Computed values

Within HSE06 on r2SCAN+rVV10 geometries, anatase TiO2 with 1 La for Ti and 1 Cl for O in 16 formula units (lowest arrangement found, stress-free) (remark: the same calculation in r2SCAN+rVV10 missed its lab check; the rutile cell can't hold a distortion that may lower it; these methods wrongly put other TiO2 phases below rutile) is found to have a total energy with respect to the rutile phase of -55.3 meV per formula unit.
Within HSE06 on r2SCAN+rVV10 geometries, anatase-phase TiO2 in which 2 Mg and 4 Sb replace Ti atoms in a cell of 12 formula units (lowest arrangement found, stress-free) (remark: the same calculation in r2SCAN+rVV10 missed its lab check; these methods wrongly put other TiO2 phases below rutile) is found to have a total energy with respect to the rutile phase of 44.9 meV per formula unit.
an anatase cell of 16 TiO2 units with lanthanum replacing 1 of the titanium atoms and 1 Li in the interstices (lowest arrangement found, stress-free) was studied in r2SCAN+rVV10 (remark: this method missed its lab check; the rutile cell is partly reconstructed; the rutile cell can't hold a distortion that may lower it; these methods wrongly put other TiO2 phases below rutile), where its total energy with respect to the rutile phase equals -22.1 meV per formula unit.
α-PbO2-type TiO2 with 1 Mg for Ti and 1 W for Ti in 16 formula units (lowest arrangement found, stress-free) was studied in HSE06 on r2SCAN+rVV10 geometries (remark: the same calculation in r2SCAN+rVV10 missed its lab check; these methods wrongly put other TiO2 phases below rutile; the α-PbO2-type cell's phonons weren't tested), where its total energy with respect to the rutile phase equals 7.5 meV per formula unit.
the α-PbO2 form of TiO2 co-doped on the Ti sublattice with 1 Y and 1 Sb per 16 formula units (lowest arrangement found, stress-free) was studied in DFT-LDA (remark: the same calculation in r2SCAN+rVV10 missed its lab check; the rutile cell can't hold a distortion that may lower it; these methods wrongly put other TiO2 phases below rutile; the α-PbO2-type cell's phonons weren't tested), where its total energy with respect to the rutile phase equals -50.0 meV per formula unit.
anatase TiO2 with 2 In for Ti and 1 O vacancy in 16 formula units (lowest arrangement found, stress-free) was studied in DFT-LDA (remark: the same calculation in r2SCAN+rVV10 missed its lab check; the rutile cell can't hold a distortion that may lower it; these methods wrongly put other TiO2 phases below rutile), where its total energy with respect to the rutile phase equals -6.0 meV per formula unit.
anatase-phase TiO2 in which 1 In and 1 P replace Ti atoms in a cell of 16 formula units (lowest arrangement found, stress-free) was studied in r2SCAN+rVV10 (remark: this method missed its lab check; these methods wrongly put other TiO2 phases below rutile), where its total energy with respect to the rutile phase equals -12.6 meV per formula unit.
Within DFT-LDA, the α-PbO2 form of TiO2 co-doped on the Ti sublattice with 2 Al and 1 Mo per 16 formula units (lowest arrangement found, stress-free) (remark: the same calculation in r2SCAN+rVV10 missed its lab check; these methods wrongly put other TiO2 phases below rutile; the α-PbO2-type cell's phonons weren't tested) is found to have a total energy with respect to the rutile phase of -14.4 meV per formula unit.